Computed values

bare Mo(110) versus AlN(0001), with NH2 on three in four of the top Al atoms and NH3 on the rest, initial uptake of MoCl5 after the inhibitor butanal (100 Pa; a layer with a one-molecule gap in each cell wherever it stays), precursor at 10 Pa by transition-state theory on rev-vdW-DF2//r²SCAN+rVV10 (no better than guessing on published processes) (remark: this method missed its lab check on sticking probabilities; first steps on ideal surfaces, not a film's selectivity; the limits are for a further step that takes 1 s or no time; this approach missed its lab check on selectivity; uptake on AlN is rough; uptake on Mo(110) is rough) → minimum log10 ratio of the uptake rate on Mo(110) to that on AlN at 250 °C -1.1, minimum log10 ratio of the uptake rate on Mo(110) to that on AlN at 400 °C -0.8, minimum log10 ratio of the uptake rate on Mo(110) to that on AlN at 550 °C -1.7, upper bound on log10 of the uptake-rate ratio, Mo(110) to AlN, at 250 °C 4.6, upper bound on log10 of the uptake-rate ratio, Mo(110) to AlN, at 400 °C 4.7, upper bound on log10 of the uptake-rate ratio, Mo(110) to AlN, at 550 °C 4.5